First-principles data

[DFT-PBEsol] AuGe2, (311)-cut slab, around 8 Å in thickness: a-axis lattice constant = 4.390 angstrom, lattice constant b = 14.56 angstrom, average nearest-neighbor distance = 2.584 angstrom, z_max − z_min of the atomic positions = 6.038 angstrom
[DFT-PBEsol] CdZnSSe in #25, substitutional manganese impurity at the zinc site (Mn_Zn), +0.75% biaxial strain in the (100) plane ({100} in the parent tetragonal cell), 1/8 doping: a-axis lattice constant = 3.980 angstrom, lattice constant b = 4.085 angstrom, c-axis lattice parameter = 5.830 angstrom, average bond length at the dopant site (4 nearest neighbors) = 2.441 angstrom, per-atom volume change ΔV/V0 = 0.297 %
[DFT-PBE] CoPtNi in #156: a-axis lattice constant = 2.659 angstrom, c-axis lattice parameter = 6.300 angstrom
[DFT-PBE] cubic SrTiO3, substitutional indium impurity at the titanium site (In_Ti), site fraction 1/8: a-axis lattice constant = 3.974 angstrom, average bond length at the dopant site (6 nearest neighbors) = 2.096 angstrom, per-atom volume change ΔV/V0 = 2.852 %